| formula | system | theory | remark | vacuum level at the polarization's positive face minus that at its negative face [eV] |
|---|---|---|---|---|
| Pca2_1 HfO2 (001) slab in vacuum (2 cation layers) | P ∥ c, OH⁻(ads) on the P+ face and H⁺(ads) on the P− face, 1 of each per 26 Å² cell | HSE06 on r2SCAN+rVV10 geometries | not checked against measurements; sensitive to the arrangement of H | 0.30 |
| Pca2_1 ZrO2 (001) slab in vacuum (6 cation layers) | in-plane lattice biaxially strained by +3%, c is the polar axis, negative face decorated with H⁺ and positive face with OH⁻, each at 1 per 28 Å² | PBEsol on r2SCAN+rVV10 geometries | not checked against measurements; sensitive to the arrangement of H | 0.51 |
| Pca2_1 Hf0.5Zr0.5O2 (011) slab in vacuum (8 cation layers) | polar axis: c, ordering: alternate Hf and Zr planes, cell area: 37 Å², adsorbed per face: 3 H2O/cell, positive-to-negative face transfer: 1 H⁺/cell | r2SCAN on r2SCAN+rVV10 geometries | not checked against measurements; sensitive to the arrangement of H | 0.83 |
| substrate-free film of 6 cation layers cut parallel to (0001) from a wurtzite-type AlN crystal (P63mc) | (2×2) surface cell of 33 Å², F⁻ added to the positive face and H⁺ to the negative face, 3 of each | r2SCAN+rVV10 | not checked against measurements; sensitive to the arrangement of H | 5.37 |
| substrate-free film of 2 cation layers cut parallel to (0001) from a wurtzite-type ZnO crystal (P63mc) | 2×2 cell, adsorbates: OH⁻ (positive face) and H⁺ (negative face), coverage 2 per 36 Å² on each face | r2SCAN on r2SCAN+rVV10 geometries | not checked against measurements; sensitive to the arrangement of H | -0.99 |